Computed values

formula	symmetry	theory	result
Y<sub>3</sub>Zr<sub>3</sub>Sb<sub>5</sub>As	Cm, monoclinic	r2SCAN	mean Sb–neighbor distance (6 nearest neighbors) 3.006 angstrom; mean As–neighbor distance (6 nearest neighbors) 2.838 angstrom
BiSb<sub>3</sub>Se<sub>2</sub>Te<sub>4</sub>	Pm, monoclinic	r2SCAN+D3(BJ)	mean Sb–neighbor distance (6 nearest neighbors) 3.002 angstrom; mean Bi–neighbor distance (6 nearest neighbors) 3.044 angstrom